{"formula": "wurtzite GaN", "sg": "P63mc", "case": "Zn on Ga's site next to a vacancy of Ga, charge -1, spin 3/2, about C1 symmetry, nucleus: Ga with 4 N at 1.90 to 1.97 Å, 1.9 Å from the atom with the most spin", "xc": "r2SCAN on HSE06 geometries", "e²qQ/h for ⁶⁹Ga [MHz]": 14.0, "net spin within the atom's Voronoi cell [electrons]": -0.005}